Calculated properties

r²SCAN run on orthorhombic Cd₂IrCe (Cmcm, #63) (remark: the magnetic order is undecided) finished: lead of parallel spins over the best other order = -3.8 meV per magnetic atom
r²SCAN+U run on Li3FeCr2O6 (C2/m) (remark: the magnetic order is undecided) finished: lead of parallel spins over the best other order = -48 meV per magnetic atom